Computed values

Q: What does PBE give for Zr<sub>3</sub>Si<sub>3</sub>N<sub>8</sub> (No. 174) (+1.6% equibiaxial strain in (0001), other strain components zero)?
A: The calculated band gap is 2.10 eV.

Task: estimate the SevenNet-0 (machine-learned potential) result for Cd<sub>2</sub>ZnSSe<sub>2</sub> (No. 8) (+2% equibiaxial strain in (100), other strain components zero).
Answer: energy relative to the unstrained cell 6.858 meV/atom and mean in-plane stress, positive in tension 2.000 GPa

Q: What does LDA give for As<sub>2</sub>Se<sub>3</sub> (No. 166) (remark: doubtful: the gap is so narrow that the bands may be crossed or inverted)?
A: The calculated smallest direct gap is 0.065 eV.
Measurements on As2Se3 (phase not stated) find a smallest direct gap of 2.2 eV (single crystal, optical absorption and photoconduction).

Task: estimate the PBEsol+D3(BJ)-ATM result for MgBr<sub>2</sub> (No. 136).
Answer: calculated band gap 3.23 eV
Experimentally, MgBr2 (P-3m1) has a band gap of 8.2 eV.

Task: estimate the rSCAN result for Al2B2N3P (Pmm2).
Answer: density of states within about 0.2 eV of the Fermi level 0.153 states/eV per atom

Q: What does PBE give for GaAlPSb (No. 25)?
A: The lowest optical phonon at the zone centre (negative if imaginary) is 91.84 cm⁻¹.

Q: What does GFN1-xTB (tight binding) give for SnSi<sub>5</sub>C<sub>6</sub> (No. 156) ((10-10)-plane biaxial strain: +1.5%)?
A: The volume is 11.9 Å³ per atom.

Q: What does PBE+D3 give for ordered InSe<sub>0.75</sub>S<sub>0.25</sub> (No. 156)?
A: The energy of formation is -0.56 eV per atom.

Task: estimate the r²SCAN result for a two-dimensional crystal of Sn<sub>2</sub>BiPCl<sub>2</sub>.
Answer: calculated smallest direct gap 0.661 eV

Task: estimate the PBE+D3(BJ) result for AlB<sub>3</sub>N<sub>2</sub>P<sub>2</sub> (No. 156).
Answer: energy of formation -0.23 eV per atom

Q: What does PBEsol give for Sc<sub>4</sub>Al<sub>3</sub>N<sub>7</sub> (No. 166) ((0001)-plane biaxial strain: -4.5%)?
A: The volume is 9.2 Å³ per atom.

Task: estimate the PBEsol result for a sheet of Ge2CO2.
Answer: electron affinity 5.83 eV

Task: estimate the PET-OMAD-S (machine-learned potential) result for InAlAsSb (No. 160) (-3.6% equibiaxial strain in (0001), other strain components zero) (remark: without LO-TO splitting).
Answer: top optical phonon 367 cm⁻¹

Q: What does AM05 give for NaLiSc<sub>2</sub>S<sub>4</sub> (No. 123)?
A: The volume is 17.9 Å³ per atom.

Task: estimate the PBE result for ordered In<sub>0.5</sub>Ga<sub>0.5</sub>Sb (No. 46) (remark: doubtful: it includes the strain energy of another functional's geometry).
Answer: energy of formation -0.11 eV per atom

Task: estimate the PBEsol result for NaCl-type InAs.
Answer: bulk modulus 72 GPa
Measurements on InAs (Fm-3m) find a bulk modulus of 40.6 GPa (rock-salt, high-pressure phase, extrapolated to zero pressure, EDXD).